RPBE on rescaled r2SCAN geometries predicts that interstitial H paired with Mo substituting for Ru in Ru (P63/mmc) (96 atoms in the defect-free supercell) (remark: not checked against measurements) has an Eb of the most stable configuration found (Eb > 0 for attraction) of 0.041 eV.